- 4H-silicon carbide, complex of a vacant carbon site and a substitutional titanium impurity at the silicon site, 4H polytype, charge +1, spin 1/2, on the hexagonal site of C and the quasi-cubic site of Si, about Cs symmetry, nucleus: C with 4 Si at 1.88 to 1.90 Å, 5.74 Å from the atom with the most spin: HSE06 carbon-13 contact hyperfine coupling 7.84 MHz, dipolar ¹³C hyperfine coupling constant T (A∥ = a_iso + 2T) 1.24 MHz, local spin population from Voronoi analysis 0.012 electrons, l = 0 projected spin population in the atom's PAW sphere 0.001 electrons, PAW-sphere p spin population of the atom 0.006 electrons